formula	symmetry	functional	net magnetic moment (non-collinear calculation) [μB per formula unit]
Mn3WO6	R-3	r²SCAN+U, by a search for non-collinear orders	0.00
intermetallic Ca2MnIr3	#166	r²SCAN, by a search for non-collinear orders	0.00
lithium cobalt manganese oxide LiCoMnO4	#74	r²SCAN, by a search for non-collinear orders	0.00
intermetallic FeIr7	#225	r²SCAN, by a search for non-collinear orders	0.00
dolerophanite (Cu2O(SO4))	-	r²SCAN, by a search for non-collinear orders	0.00
intermetallic Mn3Fe	#47	r²SCAN+rVV10, by a search for non-collinear orders	5.50